Simulation summary

Within r²SCAN+rVV10, NaH2ICl8 (space group C2/m) is found to have a volume of 24.5 A^3/atom. NpYSr2O6 (space group P21/c) was studied in r²SCAN+U, where its volume equals 15.3 A^3/atom. PtSiS (space group P213) was studied in DFT-r2SCAN, where its volume equals 16.3 A^3/atom. Within DFT-r2SCAN, AlNiPd2 (space group Fmmm) is found to have a volume of 13.3 A^3/atom.